Calculated properties

formula & space group & case & method & remark & result \\
\hline
CdMg$_{2}$Ti & P4/mmm, no. 123 & - & DFT (PBEsol) & not the ground state & average volume per atom 19.3 Å³ per atom \\
FrNa3I4 & Cmmm & - & r2SCAN+D3(BJ)-ATM & - & calculated VBM–CBM gap 3.83 eV \\
IrRh2Al3 & Cmmm & - & r2SCAN meta-GGA & - & resistivity ρ at 300 K 4.6 μΩ cm \\
ordered Mg$_{0.4}$Cd$_{0.6}$Se & I$\bar{4}$m2, no. 119 & +0.5% biaxial strain in the (001) plane & r2SCAN+rVV10 & - & calculated VBM–CBM gap 1.79 eV \\